Calculated properties

* Li3CdTaO5 (P-1), hydrogen interstitial: the study of a defect in HSE06 (on r²SCAN+rVV10's structures) EC − ED of interstitial hydrogen (HSE06) 0.83 eV, defect acceptor charge transition level (CTL) relative to EV from the HSE06 hybrid functional 4.10 eV, distance of the deepest charge transition level from the closer band edge, calculated with HSE06 0.83 eV
* hexagonal lanthanum(III) bromide, hydrogen interstitial: the study of a defect in HSE06 (on r²SCAN+rVV10's structures) EC − ED of interstitial hydrogen (HSE06) 1.72 eV, defect acceptor charge transition level (CTL) relative to EV from the HSE06 hybrid functional 2.94 eV, distance of the deepest charge transition level from the closer band edge, calculated with HSE06 1.72 eV